{"formula": "BaCaGa4O8", "sg": "#44", "xc": "DFT (PBE)", "net magnetic moment [μB/atom]": 0.00}
{"formula": "Li2MnS2", "sg": "#43", "xc": "r2SCAN meta-GGA", "net magnetic moment [μB/atom]": 0.00}
{"formula": "Ti5SiSb2", "sg": "#140", "xc": "DFT (PBE)", "net magnetic moment [μB/atom]": 0.00}
{"formula": "Rb2LiCuCl6", "sg": "P-3m1", "xc": "r2SCAN+rVV10", "net magnetic moment [μB/atom]": 0.00}
{"formula": "LaGaO3", "sg": "Cmcm", "xc": "r2SCAN meta-GGA", "net magnetic moment [μB/atom]": 0.00}
{"formula": "NaMgN", "sg": "#129", "xc": "r2SCAN meta-GGA", "net magnetic moment [μB/atom]": 0.00}
{"formula": "KInO2", "sg": "#166", "xc": "DFT (PBE)", "net magnetic moment [μB/atom]": 0.00}
{"formula": "Rb2LuInBr6", "sg": "Pc", "xc": "r2SCAN+rVV10", "net magnetic moment [μB/atom]": 0.00}